* Tl2CdGeS4 (I-42m), (100) surface, 3.8 Å film: HSE06 avg. NN distance r_NN 2.533 angstrom, slab thickness d between the centres of the outermost atoms 2.297 angstrom, shortest interatomic distance 2.241 angstrom